First-principles data

| Compound | Symmetry | Case | Method | Remark | Result |
|---|---|---|---|---|---|
| Ag2Al2S3Te | C2 | -0.8% uniaxial strain along [001] | MS-PBEl | doubtful | hole effective mass (harmonic mean over directions) 1.389 mₑ |
| YbIn2O4 | C2/m | +4.5% shear strain between [0001] and [1-100] | r2SCAN | 4f levels left out | hole effective mass (harmonic mean over directions) 1.692 mₑ; strain energy per atom 3.059 meV/atom; shearing stress (τ) 1.482 GPa |
| Pb1 Rb2 Se4 Sn2 | C2/m | - | r2SCAN | doubtful | hole effective mass (harmonic mean over directions) 0.582 mₑ |
| Bi4 Cs1 K2 Rb1 Sr4 | I4mm | (001) in-plane biaxial strain of +1.6%, no out-of-plane cell relaxation | GLLB-SC | - | hole effective mass (harmonic mean over directions) 1.049 mₑ |
| Mg1 O6 Si2 Zn1 | P3m1 | - | PBEsol | - | hole effective mass (harmonic mean over directions) 1.565 mₑ; median of the optical transition energies 9.700 eV |
| scheelite-type zirconium germanate | - | -1% (001) biaxial strain | HSE06 | doubtful | hole effective mass (harmonic mean over directions) 1.415 mₑ |
| OF₂ (oxygen difluoride) | Pnma | at a pressure of 6 GPa | rev-vdW-DF2 | doubtful | hole effective mass (harmonic mean over directions) 3.522 mₑ |
| B1 Be2 H1 O3 | R3̄c | -3% (0001) biaxial strain | r2SCAN | - | hole effective mass (harmonic mean over directions) 1.460 mₑ; strain energy per atom 24.56 meV/atom; mean biaxial stress (tension positive) -13.84 GPa |
| B8 barium oxide | - | - | HLE16 | - | hole effective mass (harmonic mean over directions) 1.171 mₑ |
| Bi1 Lu1 O6 Sr2 | C2/m | -0.8% (010) biaxial strain | r2SCAN | doubtful | hole effective mass (harmonic mean over directions) 1.427 mₑ |
| C₃H₁₂AlN | R3m | - | HSE06+D3 | doubtful | hole effective mass (harmonic mean over directions) 3.598 mₑ |
| S (sulfur) | C2/c | - | r2SCAN+D3(BJ) | - | hole effective mass (harmonic mean over directions) 1.871 mₑ |